{"formula": "Pd vacancy on the Si-terminated (100) surface of MnP-type PdSi", "case": "ideal truncation of the bulk crystal", "xc": "r2SCAN", "remark": "not checked against measurements; its lowest form is Si vacancy plus Si on Pd's site; another, rearranged cut of this plane is lower; this ideal face wouldn't be stable in equilibrium", "E_form^eff (T = 300 °C, vs. bulk crystal at exact stoichiometry) [eV]": -0.81}
{"formula": "vacant W site on the (103) surface of C11b-phase WSi2 with mixed Si/W termination", "case": "ideal truncation of the bulk crystal", "xc": "PBEsol", "remark": "not checked against measurements; uses lower magnetic states in which it wasn't relaxed; this ideal face wouldn't be stable in equilibrium; may not be converged with the cell's size", "E_form^eff (T = 300 °C, vs. bulk crystal at exact stoichiometry) [eV]": -0.64}